Calculated properties

- HfO2 (hafnium oxide) in Pca21, no. 29, V(O)–V(O) complex, charge +1, spin 1/2, on the O site with 3 Hf at a mean 2.10 Å and the O site with 4 Hf at a mean 2.18 Å, about C1 symmetry, nucleus: Hf with 6 O at 2.04 to 2.22 Å, 6.5 Å from the atom with the most spin: HSE06 (remark: hardly checked against measurements for such a metal; the electron may be partly the host's own; the orbital term is left out, and may be large; the isotropic part lacks core polarization) isotropic ¹⁷⁷Hf hyperfine coupling a 48.6 MHz, axial ¹⁷⁷Hf hyperfine coupling b (A∥ = a + 2b) 5.38 MHz